Computed values

* cubic NNb (No. 216), at the lattice parameters of HfN: DFT-LDA D(E) averaged from about 0.2 eV below to about 0.2 eV above EF 0.743 states/eV per atom
* tetragonal CuGe2LuNi (No. 129): DFT (PBE) mean atomic volume 16.3 A^3/atom
* orthorhombic SiTi (No. 65), under biaxial strain of +2.4% in the (100) plane: r2SCAN meta-GGA D(E) averaged from about 0.2 eV below to about 0.2 eV above EF 0.533 states/eV per atom
* tetragonal La2MgO4 (No. 139): LAK me* 0.56 m_0